Computed values

## bare TiN(100), WF6 adsorbed on a full inhibitor layer of aniline (bound by aniline → C6H6N* + ½ H2; 4.5 per nm²), less one molecule per cell,, 1.78 nm² cell
r²SCAN+rVV10 results
remark: it binds more strongly between the inhibitors; the adsorbed precursor is ionized, so this holds only at about one per cell
shortest fluorine–hydrogen distance, from the molecule to an inhibitor: 2.41 angstrom
height of the precursor's W relative to the undisturbed layer's topmost non-H atom: 1.6 angstrom
q_Bader of the adsorbed molecule: -0.45 e

## clean W(110) surface, MoF6 adsorbed on a full inhibitor layer of trimethoxy(propyl)silane (bound by Si(nPr)(OMe)3 → SiC5H13O2* + CH2O* + ½ H2; 2.0 per nm²), 1.48 nm² periodic slab model
r²SCAN+rVV10 results
remark: the adsorbed precursor is ionized, so this holds only at about one per cell
shortest fluorine–hydrogen distance, from the molecule to an inhibitor: 2.00 angstrom
height of the precursor's Mo relative to the undisturbed layer's topmost non-H atom: -0.4 angstrom
q_Bader of the adsorbed molecule: -0.98 e

## non-crystalline SiO₂ with 4.1 surface OH groups per square nanometer, WF6 adsorbed on a full inhibitor layer of (dimethylamino)trimethylsilane (bound by SiMe3(NMe2) + H* → SiC3H9* + C2H7N; 2.8 per nm²), less one molecule per cell,, 1.45 nm² periodic slab model
r²SCAN+rVV10 results
remark: one patch of a glass that a learned potential made; the slab has a lower form
shortest fluorine–hydrogen distance, from the molecule to an inhibitor: 2.37 angstrom
height of the precursor's W relative to the undisturbed layer's topmost non-H atom: 0.2 angstrom
q_Bader of the adsorbed molecule: -0.04 e